First-principles data

formula, symmetry, functional, result
Cr2TiSe4, Cm, r2SCAN, magnetization M 1.1 Bohr magnetons per atom
MnGaB, Cmcm, r2SCAN, magnetization M 0.0 Bohr magnetons per atom
PbSc3N2, P63/mmc, PBEsol, cell volume per atom 15 Å³ per atom
Mg2Ga2Te5, P-3m1, optB86b-vdW, formation energy per atom -0.5 eV atom⁻¹